formula & case & functional & remark & result \\
\hline
β-Si3N4 (10-10) facet functionalized with NH2 at 4.5/nm² and NH at 4.5/nm² & surface N atom (bonded to 2 H and Si, and to Al of the adsorbate; donating 2 H bonds to N; 0.1 Å above the adsorbate-free surface's top heavy atom) beside intact adsorbed AlMe2Cl, surface coverage 0.76 nm⁻² & PBEsol ΔSCF on r2SCAN+rVV10 geometries & its lab check passed, but had no case like this & EB(N 1s) (adsorbate-free surface E_vac = 0, calibrated to one experimental line) 403.02 eV; N 1s binding energy shift relative to the substrate peak 1.54 eV \\
(001)-oriented monoclinic HfO2 after surface hydroxylation (7.6 × 10¹⁴ OH/cm² in bridging sites) & N atom (in C3H8HfN; bonded to 2 C and Hf) of the adsorbed product of the step O-H* + (O)2Hf(NEtMe)2* → (O)3Hf(NEtMe)* + HNEtMe (earlier: Hf(NEtMe)4 binds at O-H and loses NEtMe as HNEtMe, then the grafted group loses NEtMe as HNEtMe to another O-H), surface coverage 0.95 nm⁻² & HSE06 ΔSCF on r2SCAN+rVV10 geometries & its lab check passed, but had no case like this; the product may have lower forms & EB(N 1s) (adsorbate-free surface E_vac = 0, calibrated to one experimental line) 402.81 eV \\